Simulation summary

monoclinic ZrO2 [#14], interstitial N atom, N↑ − N↓ equivalent to 1 μB at q = 0 and 0 μB at q = -1, higher-lying local minimum at q = 0; DD-r²SCAN (remark: one charge is never the lowest (negative U); the host also self-traps holes; such barriers missed their lab check, and real ones can be far lower); E_b (Marcus), hole capture, q = -1 0.28 eV